Task: estimate the DFT-PBEsol result for Y4As3P [Pm-3m].
Answer: bulk modulus 85 GPa

Task: estimate the DFT (r2SCAN) result for CdAlAsTe [R3m] (on the lattice of CdAlSbTe).
Answer: bulk modulus 29 GPa